DFT results

Co2Fe2PtNi3 (#107) by PBEsol+DMFT → maximum long-time d-shell magnetic moment in the paramagnetic phase 2.234 μ_B, maximum instantaneous local moment of a d shell 2.595 μ_B
TiV3Cr8 (#115) by PET-OMat-S (machine-learned potential) (remark: without LO-TO splitting) → highest Γ-point phonon frequency 454 1/cm